DFT results

DFT (PBEsol) run on Ti2Pd3Si2 [R3m, #160], Hf replacing Ti (11-fold site), site fraction 1/8 finished: unit cell dimension a = 4.198 angstrom, unit cell dimension c = 21.41 angstrom, avg. dopant–NN distance (11 neighbors) = 2.846 angstrom, relative change in volume per atom = 1.060 %